DFT results

According to ωB97M(2)//PBE0-D3(BJ), the gas-phase reaction ZnCl2(SMe2) → ZnCl2 + Me2S (remark: not checked against measurements) has a bond dissociation enthalpy at 298 K of 72.4 kJ/mol.